Calculated properties

Compound; Symmetry; Case; Theory; Remark; Result
alpha-quartz SiO2; P3_221, No. 154; As_Si–F_O center, charge 0; r²SCAN; such values missed their lab check; "initial-state Si 2p binding-energy shift from the perfect crystal (one atom 3.3 Å from the defect's centre, the lower in value of 2 sorts there) -0.18 eV; initial-state Si 2p binding-energy shift from the perfect crystal (one atom 3.3 Å from the defect's centre, the higher in value of 2 sorts there) -0.11 eV; initial-state O 1s binding-energy shift from the perfect crystal (one atom 3.5 Å from the defect's centre) -0.13 eV; initial-state O 1s binding-energy shift from the perfect crystal (one atom 3.7 Å from the defect's centre) 0.08 eV; initial-state O 1s binding-energy shift from the perfect crystal (one atom 3.8 Å from the defect's centre) -0.25 eV; initial-state O 1s binding-energy shift from the perfect crystal (one atom 3.9 Å from the defect's centre) -0.02 eV"
diamond cubic Si; -; S_Si–Te_Si center, charge +2; r²SCAN; "such values missed their lab check; one k-point can split like atoms by about 0.3 eV; the frozen core may make Si's shifts 10 to 20% too large"; "initial-state Si 2p binding-energy shift from the perfect crystal (one atom 5.2 Å from the defect's centre) 0.43 eV; initial-state Si 2p binding-energy shift from the perfect crystal (mean over 2 atoms 5.3 Å from the defect's centre) 0.43 eV"